Simulation summary

formula, space group, system, theory, result
NiFe2S4, Fd-3m, -, PBEsol, formation enthalpy -0.55 eV per atom
trigonal TaCr2MoCN3, P3m1, -, SevenNet-l3i5 (machine-learned potential), formation enthalpy -0.27 eV per atom
tetragonal calcium zinc nitride (Ca2ZnN2), I4/mmm, +1.2% axial strain in the [110] direction, PET-MAD-S 1.6 (machine-learned potential), strain energy Es 0.914 meV atom⁻¹; uniaxial stress (tension positive) 1.512 GPa
tetragonal cadmium tin oxide (CdSnO2), P4/nmm, under an applied pressure of 1 GPa, rev-vdW-DF2, mean atomic volume 16.0 Å³/atom